Within HISS, NiPt3Co4(010) (Immm) (film thickness 7.5 Å) (remark: doubtful: the cells may be in different spin or electronic states, so their differences needn't come from the stated change) is found to have a magnetic moment per atom of 1.27 μB/atom.

Within DFT (r2SCAN), zircon-type VTmO4(110) (film thickness 7.5 Å) (remark: doubtful: the cell isn't fully relaxed) is found to have a largest on-site spin moment of 1.960 Bohr magnetons.

A neutral Te vacancy (site 3 of 7) in Hg4CdMg2Te7 (R3m) (pure-element reservoirs, 42-atom supercell) was studied in hybrid DFT (HSE06) (remark: doubtful: it includes the strain energy of another functional's geometry), where its defect formation enthalpy ΔHf equals 1.46 eV.

AuAgRb2Cs2P2 (C2) was studied in hybrid DFT (HSE06), where its V/N equals 33.8 Å³ per atom.

Zn2Pd8Sb(110) (C2/m) (film thickness 3.9 Å) was studied in r2SCAN+SOC, where its vacuum work function equals 4.69 eV.

Within DFT (r2SCAN), CoCeGe (P4/nmm) is found to have a magnetic moment per atom of 0.45 μB/atom.

Within MS-B86bl, TaHf2Se6 (R-3) is found to have a density of states N(E) averaged over approximately EF ± 0.4 eV of 0.378 states/eV per atom.

MnWTa2(110) (Fm-3m) (film thickness 11.1 Å) was studied in DFT (LDA), where its magnetic moment per atom equals 0.16 μB/atom.

Al2PdPt8 (C2/m) was studied in DFT-PBEsol, where its Debye temperature from elastic constants equals 283.8 K.

Within HSE12s, GaNi2Ti2 (P4/mbm) is found to have a density of states N(E) averaged over approximately EF ± 0.2 eV of 0.401 states/eV per atom.

Ni2Pt5Co2Fe(110) (P2/m) (film thickness 6.9 Å) was studied in DFT (r2SCAN), where its surface energy per unit area equals 2.18 J/m2.

CsPb2F5 (I4/mmm) was studied in DFT (r2SCAN), where its lattice constant a equals 4.731 Å and its length of lattice vector c equals 13.85 Å.